First-principles data

r²SCAN gives P dopant at the fcc-Cu Σ17[001](410) STGB (most stable site, one solute atom per 0.79 nm²) a nearest Cu neighbor distance of the P solute of 2.25 angstrom, a q_Bader of the P solute of -0.56 e and a Voronoi volume of the P solute of 11.6 Å3.